Calculated properties

Compound; Symmetry; Method; Remark; Hole mass (harmonic mean over directions) [m_e]
AgCu2TeS3Cl; Cm, no. 8; DFT-PBE; doubtful; 1.013